DFT results

crystal; symmetry; theory; volume [Å³/atom]
monoclinic AlSc4SeS2; P2/m; r²SCAN+rVV10; 19.3
trigonal BiNi9Sb2O3; P-3m1; GGA-PBEsol; 12.4